Computed values

[GGA-PBEsol] grain-boundary diffusion of C along the Σ11 (113)[1-10] symmetric tilt boundary of fcc Ag (remark: the same calculation in r2SCAN missed its lab check): segregation energy, E_seg, with respect to the most stable bulk site in Ag (negative for attraction) = -0.40 eV